{"formula": "amorphous oxide with a metal composition of In:Ga:Zn = 4:2:3", "case": "Ga atom (neighbours O at 1.81, 1.81 and 1.97 Å; H at 1.58 Å; nearest metal In at 2.91 Å; 1.58 Å from the defect) at an O vacancy holding one H (charge +1; as H on metal; the missing O was bonded to 1 In, 1 Ga and 1 Zn; nearest metals Ga at 2.0 Å, Zn at 2.0 Å, In at 2.2 Å, In at 3.2 Å and In at 3.3 Å)", "xc": "r2SCAN ΔSCF", "remark": "not checked against measurements; a learned potential made the glass; includes a lasting rearrangement of the glass; without the cell's charged background, about 0.2 eV higher per unit of positive charge", "ΔBE(Ga 2p) relative to the Ga mean in the defect-free film [eV]": 0.35}
{"formula": "zinc blende GaAs", "case": "Si on the As site complexed with N on the As site (Si_As–N_As), charge -1, atom: Ga with 1 N at 2.10 Å, 1 Si at 2.42 Å and 2 As at 2.54 Å, 2.1 Å from the defect", "xc": "PBEsol ΔSCF on r2SCAN geometries", "remark": "such values missed their lab check, which had only other elements; one k-point can split like atoms by about 0.3 eV", "Ga 2p binding energy shift with respect to the pristine bulk [eV]": -0.28}
{"formula": "amorphous oxide with a metal composition of In:Ga:Zn = 1:4:1", "case": "Ga atom (neighbours O at 1.93, 1.97, 1.98, 2.02 and 2.34 Å; H at 1.62 Å; nearest metal Ga at 2.83 Å; 1.62 Å from the defect) at interstitial H (charge -1; as H on metal; nearest metals Ga at 1.6 Å, Ga at 2.2 Å, Ga at 3.2 Å, Ga at 3.3 Å and In at 3.4 Å)", "xc": "LAK ΔSCF on r2SCAN geometries", "remark": "not checked against measurements; a learned potential made the glass; usually not the lowest form at this charge; includes a lasting rearrangement of the glass; without the cell's charged background, about 0.2 eV higher per unit of positive charge", "ΔBE(Ga 2p) relative to the Ga mean in the defect-free film [eV]": -0.67}
{"formula": "amorphous InGaZnO4 (a-InGaZnO4)", "case": "Ga atom (neighbours O at 1.81, 1.83, 1.89 and 1.89 Å; nearest metal In at 2.98 Å; 2.45 Å from the defect) at an O vacancy (charge +2; the missing O was bonded to 2 In and 1 Zn; nearest metals In at 2.2 Å, Ga at 2.4 Å, Zn at 2.7 Å, Ga at 3.0 Å and In at 3.0 Å)", "xc": "LAK ΔSCF on r2SCAN geometries", "remark": "not checked against measurements; a learned potential made the glass; without the cell's charged background, about 0.2 eV higher per unit of positive charge", "ΔBE(Ga 2p) relative to the Ga mean in the defect-free film [eV]": -0.06}
{"formula": "amorphous Ga-Zn oxide (Ga:Zn = 1:2)", "case": "Ga atom (with a share of the trapped electrons; neighbours O at 1.88, 1.89 and 1.96 Å; nearest metal Zn at 2.46 Å; 2.29 Å from the defect) at interstitial H (charge -1; as a hydroxyl; nearest metals Ga at 2.3 Å, Zn at 2.3 Å, Zn at 2.4 Å, Zn at 2.6 Å and Zn at 2.7 Å)", "xc": "r2SCAN ΔSCF", "remark": "not checked against measurements; a learned potential made the glass; metals trap two of the electrons, and in HSE06 such forms are almost never as stable as charge +1; includes a lasting rearrangement of the glass; without the cell's charged background, about 0.2 eV higher per unit of positive charge", "ΔBE(Ga 2p) relative to the Ga mean in the defect-free film [eV]": -0.62}
{"formula": "amorphous In-Ga-Zn oxide (In:Ga:Zn = 2:1:1)", "case": "Ga atom (neighbours O at 1.81, 1.86, 1.87 and 1.89 Å; nearest metal Ga at 2.98 Å), defect-free, quenched sample 4", "xc": "HSE06 ΔSCF on r2SCAN geometries", "remark": "not checked against measurements; a learned potential made the glass", "ΔBE(Ga 2p) relative to the Ga mean in the defect-free film [eV]": -0.06}
{"formula": "non-crystalline In-Ga oxide of metal composition In:Ga = 1:5", "case": "Ga atom (with a share of the trapped electrons; neighbours O at 1.89, 1.91 and 2.02 Å; nearest metal Ga at 2.43 Å; 3.52 Å from the defect) at interstitial H (charge -1; as a hydroxyl; nearest metals Ga at 2.5 Å, In at 2.6 Å, Ga at 2.7 Å, Ga at 3.0 Å and Ga at 3.1 Å)", "xc": "HSE06 ΔSCF on r2SCAN geometries", "remark": "not checked against measurements; a learned potential made the glass; metals trap two of the electrons, and in HSE06 such forms are almost never as stable as charge +1; without the cell's charged background, about 0.2 eV higher per unit of positive charge", "ΔBE(Ga 2p) relative to the Ga mean in the defect-free film [eV]": -0.73}
{"formula": "amorphous Ga2O3", "case": "Ga atom (with a share of the trapped electrons; neighbours O at 1.89, 1.98, 2.03 and 2.04 Å; nearest metal Ga at 2.45 Å; 1.5 Å from the defect) at an O vacancy (charge 0; the missing O was bonded to 3 Ga; nearest metals Ga at 1.4 Å, Ga at 1.5 Å, Ga at 2.3 Å, Ga at 3.2 Å and Ga at 3.6 Å)", "xc": "LAK ΔSCF on r2SCAN geometries", "remark": "not checked against measurements; a learned potential made the glass", "ΔBE(Ga 2p) relative to the Ga mean in the defect-free film [eV]": -0.96}
{"formula": "amorphous oxide with a metal composition of In:Ga:Zn = 2:2:1", "case": "Ga atom (neighbours O at 1.82, 1.84, 1.85 and 1.86 Å; nearest metal Zn at 2.75 Å), no defects, quench #6", "xc": "r2SCAN ΔSCF", "remark": "not checked against measurements; a learned potential made the glass", "ΔBE(Ga 2p) relative to the Ga mean in the defect-free film [eV]": 0.27}
{"formula": "a-Al2O3 on a-InGaZnO4", "case": "Ga atom (bonded to 5 O at 1.87 to 2.03 Å; 5.6 Å into the amorphous InGaZnO4 from the interface) in a stack", "xc": "PBEsol ΔSCF on HSE06 geometries", "remark": "atoms' shifts narrowly missed their lab check; one small model of the interface", "ΔE_B(Ga 2p) referenced to the average line position inside the a-InGaZnO4 layer [eV]": -0.06, "initial-state Ga 2p core-level shift with respect to the average line position inside the a-InGaZnO4 [eV]": -0.08, "final-state contribution to the Ga 2p core-level shift relative to the mean line inside the amorphous InGaZnO4 [eV]": 0.02}
{"formula": "amorphous In-Ga-Zn oxide (In:Ga:Zn = 1:3:6)", "case": "nearest metal to an H on metal at interstitial H (charge -1)", "xc": "LAK ΔSCF on r2SCAN geometries", "remark": "not checked against measurements; a learned potential made the glass; without the cell's charged background, about 0.2 eV higher per unit of positive charge; some sites include a lasting rearrangement of the glass; most sites probably have a lower form", "Ga 2p BE shift vs. the defect-free film's Ga mean (average of 7 Ga sites) [eV]": -0.16, "lowest Ga 2p binding energy shift among 7 Ga sites with respect to the Ga average in the defect-free film [eV]": -0.47, "Ga 2p BE shift vs. the defect-free film's Ga mean (highest of 7 sites occupied by Ga) [eV]": 0.22, "Zn 2p BE shift vs. the defect-free film's Zn mean (average of 9 Zn sites) [eV]": 0.08, "lowest Zn 2p binding energy shift among 9 Zn sites with respect to the Zn average in the defect-free film [eV]": -0.31, "Zn 2p BE shift vs. the defect-free film's Zn mean (highest of 9 sites occupied by Zn) [eV]": 0.68}
{"formula": "non-crystalline In-Ga oxide of metal composition In:Ga = 1:1", "case": "Ga atom (neighbours O at 1.85, 1.87 and 1.88 Å; H at 1.54 Å; nearest metal Ga at 3.00 Å; 1.54 Å from the defect) at an O vacancy holding one H (charge -1; as H on metal; the missing O was bonded to 2 In and 1 Ga; nearest metals In at 1.8 Å, In at 2.1 Å, Ga at 2.1 Å, In at 3.7 Å and Ga at 3.7 Å)", "xc": "r2SCAN ΔSCF", "remark": "not checked against measurements; a learned potential made the glass; metals trap two of the electrons, and in HSE06 such forms are almost never as stable as charge +1; without the cell's charged background, about 0.2 eV higher per unit of positive charge", "ΔBE(Ga 2p) relative to the Ga mean in the defect-free film [eV]": -0.35}
{"formula": "amorphous HfO2 on amorphous In3GaZn2O8", "case": "Ga atom (bonded to 4 O at 1.82 to 1.86 Å; 6.9 Å into the amorphous In3GaZn2O8 from the interface) in a stack", "xc": "HSE06 ΔSCF", "remark": "atoms' shifts narrowly missed their lab check; one small model of the interface", "ΔE_B(Ga 2p) referenced to the average line position inside the a-In3GaZn2O8 layer [eV]": -0.16}
{"formula": "amorphous In-Ga-Zn oxide (In:Ga:Zn = 1:1:2)", "case": "metal atom (of those within 4 Å) whose 1s level changes most at an O vacancy (charge +2)", "xc": "LAK ΔSCF on r2SCAN geometries", "remark": "not checked against measurements; a learned potential made the glass; without the cell's charged background, about 0.2 eV higher per unit of positive charge; some sites aren't minima in HSE06; most sites include a lasting rearrangement of the glass", "Ga 2p BE shift vs. the defect-free film's Ga mean (average of 4 Ga sites) [eV]": 0.53, "lowest Ga 2p binding energy shift among 4 Ga sites with respect to the Ga average in the defect-free film [eV]": 0.26, "Ga 2p BE shift vs. the defect-free film's Ga mean (highest of 4 sites occupied by Ga) [eV]": 1.03}
{"formula": "amorphous oxide with a metal composition of In:Ga:Zn = 2:1:2", "case": "Ga atom (with a share of the trapped electrons; neighbours O at 1.86, 1.89 and 1.94 Å; nearest metal In at 2.69 Å; 1.48 Å from the defect) at an O vacancy holding one H (charge -1; as H on metal; the missing O was bonded to 1 In, 1 Ga and 2 Zn; nearest metals Ga at 1.5 Å, In at 1.9 Å, Zn at 2.2 Å, In at 3.0 Å and In at 3.6 Å)", "xc": "r2SCAN ΔSCF", "remark": "not checked against measurements; a learned potential made the glass; metals trap two of the electrons, and in HSE06 such forms are almost never as stable as charge +1; without the cell's charged background, about 0.2 eV higher per unit of positive charge", "ΔBE(Ga 2p) relative to the Ga mean in the defect-free film [eV]": -0.47}
{"formula": "amorphous In-Ga-Zn oxide (In:Ga:Zn = 5:1:6)", "case": "Ga atom (neighbours O at 1.83, 1.86 and 1.89 Å; H at 1.61 Å; nearest metal In at 3.02 Å; 1.61 Å from the defect) at an O vacancy holding two H (charge 0; as two H on metals; the missing O was bonded to 1 In, 1 Ga and 1 Zn; nearest metals Zn at 1.9 Å, Ga at 1.9 Å, In at 2.3 Å, Zn at 3.4 Å and Zn at 3.5 Å)", "xc": "LAK ΔSCF on r2SCAN geometries", "remark": "not checked against measurements; a learned potential made the glass", "ΔBE(Ga 2p) relative to the Ga mean in the defect-free film [eV]": 0.06}
{"formula": "non-crystalline In-Ga oxide of metal composition In:Ga = 1:2", "case": "Ga atom (neighbours O at 1.87, 1.89 and 1.90 Å; H at 1.55 Å; nearest metal In at 3.02 Å; 1.55 Å from the defect) at interstitial H (charge -1; as H on metal; nearest metals Ga at 1.5 Å, In at 3.0 Å, In at 3.0 Å, Ga at 3.1 Å and Ga at 3.2 Å)", "xc": "r2SCAN ΔSCF", "remark": "not checked against measurements; a learned potential made the glass; usually not the lowest form at this charge; without the cell's charged background, about 0.2 eV higher per unit of positive charge", "ΔBE(Ga 2p) relative to the Ga mean in the defect-free film [eV]": 0.01}
{"formula": "non-crystalline Ga-Zn oxide of metal composition Ga:Zn = 1:5", "case": "metal with a share of the trapped electrons at an O vacancy (charge 0)", "xc": "r2SCAN ΔSCF", "remark": "not checked against measurements; a learned potential made the glass", "Ga 2p BE shift vs. the defect-free film's Ga mean (average of 4 Ga sites) [eV]": -0.22, "lowest Ga 2p binding energy shift among 4 Ga sites with respect to the Ga average in the defect-free film [eV]": -0.80, "Ga 2p BE shift vs. the defect-free film's Ga mean (highest of 4 sites occupied by Ga) [eV]": 0.06, "Ga 2p binding energy shift scatter (1σ, 4 sites where the selected atom is Ga) [eV]": 0.40, "Zn 2p BE shift vs. the defect-free film's Zn mean (average of 10 Zn sites) [eV]": 0.30, "lowest Zn 2p binding energy shift among 10 Zn sites with respect to the Zn average in the defect-free film [eV]": -0.43}
{"formula": "amorphous In-Ga-Zn oxide (In:Ga:Zn = 1:3:2)", "case": "Ga atom (neighbours O at 1.89, 1.98, 2.06 and 2.18 Å; H at 1.65 Å; nearest metal Zn at 2.81 Å; 1.65 Å from the defect) at interstitial H (charge -1; as H on metal; nearest metals Ga at 1.6 Å, Zn at 2.0 Å, Ga at 2.6 Å, Ga at 2.9 Å and Ga at 3.0 Å)", "xc": "r2SCAN ΔSCF", "remark": "not checked against measurements; a learned potential made the glass; usually not the lowest form at this charge; without the cell's charged background, about 0.2 eV higher per unit of positive charge", "ΔBE(Ga 2p) relative to the Ga mean in the defect-free film [eV]": -0.12}
{"formula": "amorphous In-Ga-Zn oxide (In:Ga:Zn = 3:2:1)", "case": "metal atom (of those within 4 Å) whose 1s level changes most at interstitial H (charge +1)", "xc": "r2SCAN ΔSCF", "remark": "not checked against measurements; a learned potential made the glass; without the cell's charged background, about 0.2 eV higher per unit of positive charge", "Ga 2p BE shift vs. the defect-free film's Ga mean (average of 4 Ga sites) [eV]": 0.13, "lowest Ga 2p binding energy shift among 4 Ga sites with respect to the Ga average in the defect-free film [eV]": -0.35, "Ga 2p BE shift vs. the defect-free film's Ga mean (highest of 4 sites occupied by Ga) [eV]": 0.39}
{"formula": "amorphous oxide with a metal composition of In:Ga:Zn = 1:2:1", "case": "Ga atom (with a share of the trapped electrons; neighbours O at 1.89, 1.91 and 2.00 Å; nearest metal In at 2.76 Å; 1.65 Å from the defect) at an O vacancy (charge 0; the missing O was bonded to 1 In, 2 Ga and 1 Zn; nearest metals Ga at 1.6 Å, In at 1.7 Å, Ga at 2.5 Å, Zn at 2.6 Å and In at 3.8 Å)", "xc": "HSE06 ΔSCF on r2SCAN geometries", "remark": "not checked against measurements; a learned potential made the glass", "ΔBE(Ga 2p) relative to the Ga mean in the defect-free film [eV]": -0.83}
{"formula": "diamond-cubic Ge", "sg": "Fd-3m", "case": "substitutional Ga dopant complexed with a substitutional As dopant (Ga_Ge–As_Ge), at the measured lattice, charge 0, atom: Ga with 3 Ge at 2.42 Å and 1 As at 2.50 Å, part of the defect", "xc": "PBEsol ΔSCF on r2SCAN geometries", "remark": "such values missed their lab check, which had only other elements; one k-point can split like atoms by about 0.3 eV", "Ga 2p core-level binding energy shift relative to substitutional Ga on the Ge site in charge state -1 [eV]": 0.47}
{"formula": "pseudomorphic Al0.25Ga0.75As on GaAs(001)", "case": "Ga atom (bonded to 4 As at 2.45 to 2.46 Å; 7.8 Å into the GaAs from the interface) in a stack", "xc": "PBEsol ΔSCF on HSE06 geometries", "remark": "atoms' shifts narrowly missed their lab check; one small model of the interface; the alloy is an ordered stand-in", "gallium 2p binding energy minus its average over the interior of the GaAs [eV]": 0.00, "initial-state ΔBE(Ga 2p) vs. mean line in the GaAs interior [eV]": 0.00, "total minus initial-state Ga 2p core-level shift (both relative to the mean line inside the GaAs) [eV]": 0.00}
{"formula": "wurtzite GaN", "sg": "P63mc", "case": "O on N's site next to Sn on Ga's site, charge 0, atom: Ga with 1 O at 1.91 Å and 3 N at 1.94 to 1.95 Å, 1.9 Å from the defect", "xc": "r2SCAN ΔSCF", "remark": "such values missed their lab check, which had only other elements", "Ga 2p binding energy shift with respect to the pristine bulk [eV]": 0.18, "initial-state term of ΔE_B(Ga 2p) (defective minus perfect crystal) [eV]": 0.19, "ΔE_B(Ga 2p) due to final-state effects (vs. the pristine host) [eV]": -0.01}
{"formula": "amorphous SiO2 film on a β-Ga2O3(010) substrate", "case": "Ga atom (bonded to 6 O at 1.83 to 2.13 Å; 0.7 Å into the β-Ga2O3 from the interface) in a stack", "xc": "HSE06 ΔSCF", "remark": "atoms' shifts narrowly missed their lab check; one small model of the interface", "Ga 2p binding energy shift with respect to the average peak position within the β-Ga2O3 [eV]": -0.65}
{"formula": "α-Al2O3", "case": "Ga on the Al site complexed with C on the O site (Ga_Al–C_O), charge -2, atom: Ga with 1 C at 1.86 Å and 5 O at 1.90 to 2.26 Å, part of the defect", "xc": "PBEsol ΔSCF on r2SCAN geometries", "remark": "such values missed their lab check, which had only other elements", "Ga 2p core-level binding energy shift relative to substitutional Ga on the Al site in charge state 0 [eV]": -1.60}
{"formula": "amorphous oxide with a metal composition of In:Ga:Zn = 5:1:3", "case": "Ga atom (neighbours O at 1.89, 1.91, 2.00 and 2.03 Å; H at 1.73 Å; nearest metal In at 3.08 Å; 1.73 Å from the defect) at an O vacancy holding two H (charge +2; as one H on metal and a hydroxyl; the missing O was bonded to 3 In and 1 Ga; nearest metals Ga at 1.8 Å, In at 2.3 Å, In at 2.3 Å, In at 2.3 Å and In at 3.5 Å)", "xc": "r2SCAN ΔSCF", "remark": "not checked against measurements; a learned potential made the glass; without the cell's charged background, about 0.2 eV higher per unit of positive charge", "ΔBE(Ga 2p) relative to the Ga mean in the defect-free film [eV]": 0.40}
{"formula": "(0001) GaN capped with Al2SiO5", "case": "Ga atom (bonded to 4 N at 1.89 to 1.95 Å; 1.7 Å into the GaN from the interface at the N face (000-1) of GaN) in a stack", "xc": "r2SCAN ΔSCF on HSE06 geometries", "remark": "atoms' shifts narrowly missed their lab check; one small model of the interface", "gallium 2p binding energy minus its average over the interior of the GaN [eV]": 0.08}
{"formula": "SiO2 on polar Al0.25Ga0.75N surfaces", "case": "Ga atom (bonded to 4 N at 1.92 to 1.95 Å; 1.4 Å into the Al0.25Ga0.75N from the interface at the N face (000-1) of Al0.25Ga0.75N) in a stack", "xc": "PBEsol ΔSCF on HSE06 geometries", "remark": "atoms' shifts narrowly missed their lab check; one small model of the interface", "gallium 2p binding energy minus its average over the interior of the Al0.25Ga0.75N [eV]": 0.31, "initial-state ΔBE(Ga 2p) vs. mean line in the Al0.25Ga0.75N interior [eV]": 0.15, "total minus initial-state Ga 2p core-level shift (both relative to the mean line inside the Al0.25Ga0.75N) [eV]": 0.16}
{"formula": "amorphous Ga-Zn oxide (Ga:Zn = 5:1)", "case": "Ga atom (neighbours O at 1.79, 1.87, 1.87, 2.03 and 2.22 Å; nearest metal Ga at 3.11 Å), defect-free, quenched sample 1", "xc": "HSE06 ΔSCF on r2SCAN geometries", "remark": "not checked against measurements; a learned potential made the glass", "ΔBE(Ga 2p) relative to the Ga mean in the defect-free film [eV]": -0.42}
{"formula": "amorphous oxide with a metal composition of In:Ga:Zn = 1:1:4", "case": "nearest metal to an H on metal at an O vacancy holding one H (charge -1; with two electrons trapped on metals)", "xc": "HSE06 ΔSCF on r2SCAN geometries", "remark": "not checked against measurements; a learned potential made the glass; without the cell's charged background, about 0.2 eV higher per unit of positive charge; most sites may ionize in a larger cell; some sites include a lasting rearrangement of the glass; most sites are probably less stable than at charge +1", "Ga 2p BE shift vs. the defect-free film's Ga mean (average of 4 Ga sites) [eV]": -0.01, "lowest Ga 2p binding energy shift among 4 Ga sites with respect to the Ga average in the defect-free film [eV]": -0.32, "Ga 2p BE shift vs. the defect-free film's Ga mean (highest of 4 sites occupied by Ga) [eV]": 0.24, "Zn 2p BE shift vs. the defect-free film's Zn mean (average of 8 Zn sites) [eV]": 0.17, "lowest Zn 2p binding energy shift among 8 Zn sites with respect to the Zn average in the defect-free film [eV]": -0.14, "Zn 2p BE shift vs. the defect-free film's Zn mean (highest of 8 sites occupied by Zn) [eV]": 0.60}
{"formula": "SiO2 on polar GaN surfaces", "case": "Ga atom (bonded to 4 N at 1.90 to 1.93 Å; 1.9 Å from the defect's centre; 1.5 Å into the GaN from the interface at the N face (000-1) of GaN) at an N dangling bond (backed by three Ga) (charge 0; spin moment 1 μB; 1.0 Å into the GaN from the interface at the N face (000-1) of GaN) in a stack", "xc": "r2SCAN ΔSCF on HSE06 geometries", "remark": "atoms' shifts narrowly missed their lab check; one small model of the interface; the mean of any spin-split line", "Ga 2p chemical shift relative to the same atom in the absence of the defect [eV]": -0.12}